* bismuth tellurium chloride (BiTeCl), ultrathin sheet, uniaxial strain of +0.8% parallel to the shortest primitive vector: SCAN (remark: doubtful) electron affinity χ 4.13 eV
* Pt2S2Se4Ti, ultrathin sheet, uniaxial strain of +2% parallel to the shortest primitive vector: LDA (remark: doubtful) electron affinity χ 5.24 eV
* STeW, ultrathin sheet: HSE06 (remark: doubtful) electron affinity χ 2.93 eV
* Ge2S5SbSc, ultrathin sheet, -1% equibiaxial in-plane strain: TPSS (remark: doubtful) electron affinity χ 5.52 eV
* Bi2S3, sheet: PBE+D4 electron affinity χ 5.27 eV
* GeS2Sb2Te2, ultrathin sheet, -0.8% equibiaxial in-plane strain: rVV10 (remark: doubtful) electron affinity χ 5.52 eV
* As2PbSn, ultrathin sheet: rSCAN (remark: doubtful) electron affinity χ 3.60 eV
* SSeZr, ultrathin sheet: LDA (remark: doubtful) electron affinity χ 5.34 eV
* Hf4ZrSnS12, sheet: PBEsol electron affinity χ 5.71 eV
* S3SeW2, ultrathin sheet, uniaxial strain of +0.5% parallel to the shortest primitive vector: PBEsol (remark: doubtful) electron affinity χ 3.54 eV
* CdCl6Ti, ultrathin sheet, +1.6% equibiaxial in-plane strain: HSE06 electron affinity χ 5.40 eV
* GeSb4SnTe8, ultrathin sheet, +2% equibiaxial in-plane strain: SCAN electron affinity χ 4.49 eV
* aurous bromide (AuBr), ultrathin sheet, -1% equibiaxial in-plane strain: PBE electron affinity χ 3.35 eV
* HfS2, sheet, on the lattice of TiS2: HSEsol electron affinity χ 5.34 eV
* GeSb2Te4, sheet: HSE06@PBE (remark: doubtful) electron affinity χ 3.90 eV
* GeS4Sb2, ultrathin sheet, uniaxial strain of +1.2% in the sheet plane, transverse to the shortest primitive vector: r²SCAN+rVV10 (remark: doubtful) electron affinity χ 4.96 eV
* Sb2SeTe2, ultrathin sheet, uniaxial strain of +0.75% parallel to the shortest primitive vector: r²SCAN (remark: doubtful) electron affinity χ 4.20 eV
* MoSeTe, ultrathin sheet, +0.75% equibiaxial in-plane strain: PBEsol (remark: doubtful) electron affinity χ 4.85 eV
* Bi3SbSe2Te4, ultrathin sheet, +1.5% equibiaxial in-plane strain: PBE0@PBE (remark: doubtful) electron affinity χ 4.48 eV
* molybdenum(IV) telluride (MoTe2), ultrathin sheet, uniaxial strain of +4.8% parallel to the shortest primitive vector: PBE0@PBE electron affinity χ 3.21 eV
* GePb3SSe2Te, ultrathin sheet, uniaxial strain of -0.75% parallel to the shortest primitive vector: PBEsol (remark: doubtful) electron affinity χ 3.66 eV
* HfSSe, ultrathin sheet: PBE electron affinity χ 4.92 eV
* indium(II) sulfide (InS), ultrathin sheet: PBEsol electron affinity χ 4.77 eV
* ClScTe, ultrathin sheet: r²SCAN (remark: doubtful) electron affinity χ 3.64 eV
* BiSbTe3, sheet, -0.5% biaxial strain in its plane: PBEsol electron affinity χ 4.30 eV
* chromium silicon tritelluride (CrSiTe3), ultrathin sheet: LDA electron affinity χ 4.74 eV
* ZrNCl, sheet, +2.4% biaxial strain in its plane: r²SCAN electron affinity χ 4.83 eV
* GeSe, sheet: optB88-vdW (remark: doubtful) electron affinity χ 3.88 eV
* Hf3S4Se2, ultrathin sheet, +1.5% equibiaxial in-plane strain: r²SCAN (remark: doubtful) electron affinity χ 4.86 eV
* tungsten sulfide selenide (WSeS), ultrathin sheet: HSE06@PBE (remark: doubtful) electron affinity χ 3.23 eV
* tungsten(IV) selenide (WSe2), ultrathin sheet: LDA electron affinity χ 3.68 eV
* GeSe2Sn, ultrathin sheet, +3% equibiaxial in-plane strain: LDA electron affinity χ 4.15 eV